compound; space group; method; remark; highest zone-center phonon [cm⁻¹]
ordered Hf₀.₇₅Ti₀.₂₅P; P2/c; MACE-MPA-0 (machine-learned potential); without LO-TO splitting; 347